Computed values

CoInO$_{3}$ (Pnma) by r2SCAN+U -> hole mass (along a) 2.5 m_e, hole mass (along c) 2.5 m_e, hole mass (along b) 2.9 m_e
Cs$_{3}$CaGe$_{2}$Cl$_{9}$ (P$\bar{3}$m1) by r2SCAN+rVV10 -> hole mass (in the ab plane) 0.64 m_e, hole mass (along c) 0.58 m_e
Pr5C2Br9 (P21/c) by r2SCAN+rVV10 -> hole mass (at 4° from c) 4.2 m_e, hole mass (along b) 12 m_e, hole mass (at 4° from the normal to the bc plane) 42 m_e
TlLa$_{2}$NpO$_{8}$ (P2/m) by r²SCAN -> hole mass (at 11° from [10−1]) 1.5 m_e, hole mass (at 23° from the normal to the bc plane) 2.2 m_e, hole mass (along b) 2.8 m_e
cotunnite strontium difluoride by r²SCAN -> hole mass (along b) 4.2 m_e, hole mass (along c) 4.6 m_e, hole mass (along a) 6.8 m_e
SrLaO$_{2}$Br (Cmcm) by r²SCAN -> hole mass (along c) 1.2 m_e, hole mass (along a) 1.7 m_e
Rb$_{2}$PdIBr$_{3}$ (Amm2) by r2SCAN+rVV10 -> hole mass (along a) 1.0 m_e
Rb$_{2}$K$_{3}$TlF$_{6}$ (C2/m) by r²SCAN -> hole mass (along b) 2.1 m_e, hole mass (at 2° from c) 20 m_e